Q: What does vdW-DF-C09 give for CaGe5Pt2SiSr (Amm2) (remark: doubtful: it includes the strain energy of another functional's geometry)?
A: The formation energy referenced to the Amm2 phases of Sr2Pt2SiGe5 and Ca2Pt2SiGe5 is 0.469 meV/atom.